{"compound": "Ca₂Ni₃CuSiGe", "space_group": "P3m1", "system": "1:1 superlattice", "method": "v2-sregTM", "density of states within about 0.4 eV of the Fermi level [states/eV per atom]": 0.508}